Computed values

Task: estimate the HSE12 result for a neutral Al vacancy in Y4AlSe2 (P21/m) (28-atom cell).
Answer: electronic density of states near the Fermi level (within about 0.4 eV) 0.516 states/eV per atom

Q: What does rev-vdW-DF2 give for a neutral hafnium-site vacancy (site 1 of 2) in Hf2Zr2MoC5 (R3m, #160) (periodic cell with 30 atoms) (remark: doubtful: the cells may differ in a second way, such as a distortion that only some of them made, so their differences needn't come from the stated change)?
A: The electronic density of states near the Fermi level (within about 0.4 eV) is 0.366 states/eV per atom.

Q: What does r²SCAN give for Sc4SbTeSeS (P2/m, #10)?
A: The electronic density of states near the Fermi level (within about 0.4 eV) is 0.490 states/eV per atom, the Voigt–Reuss–Hill shear modulus is 49.07 GPa, the VRH Young's modulus is 122.2 GPa, the ΔE_mix vs. P2/m Sc4SbTeSe2 and P2/m Sc4SbTeS2 is -7.330 meV atom⁻¹, the ν_VRH is 0.245 and the polycrystalline longitudinal sound velocity is 5.345 km/s.

Task: estimate the HSE result for Zr3NbN3 (Cmcm, #63).
Answer: electronic density of states near the Fermi level (within about 0.4 eV) 0.377 states/eV per atom